Crystal; Space group; System; Theory; Remark; Result
Cs2SeS2; Cmc21; -1% uniaxial strain along [001]; r2SCAN; -; "hole conductivity effective mass (directional harmonic mean) 3.183 m_0; E_strain 0.245 meV/atom; uniaxial normal stress (compression negative) -0.171 GPa"
beta-germanium nitride; -; -; MS0; doubtful; hole conductivity effective mass (directional harmonic mean) 5.429 m_0
C13H6F3I2N; P2_12_12_1; at 4 GPa; r2SCAN+D3(BJ); doubtful: the cell isn't fully relaxed; hole conductivity effective mass (directional harmonic mean) 1.228 m_0
C8H6Se2; P2_1/c; on the lattice of C8H6S2; rVV10; -; hole conductivity effective mass (directional harmonic mean) 2.499 m_0
InAl4PAs4; R3m; -; LDA; -; hole conductivity effective mass (directional harmonic mean) 0.243 m_0
zinc silicate-V; -; -3.6% biaxial strain in the (100) plane, other dimensions held; r2SCAN; doubtful; hole conductivity effective mass (directional harmonic mean) 1.208 m_0
BaTa2Se2S4; Cm; at 2 GPa; MS-B86bl; -; hole conductivity effective mass (directional harmonic mean) 0.465 m_0
K4CuAgSbBi; Cm; +1.5% uniaxial strain along [001], other dimensions held; r2SCAN; -; "hole conductivity effective mass (directional harmonic mean) 1.338 m_0; E_strain 0.536 meV/atom; uniaxial normal stress (compression negative) 0.415 GPa"